Simulation summary

- Eu2PBr (R-3m), (11-20)-oriented surface, t_film = 4.2 Å: DFT (PBEsol) EA 2.42 eV
- BaMgS2 (Pnma), (100)-oriented surface, t_film = 7.1 Å: EV93 EA 3.02 eV